With PBE+D3, we obtain for BiSbSeTe2 [R3m] a calculated gap between the highest occupied and lowest unoccupied levels of 0.133 eV.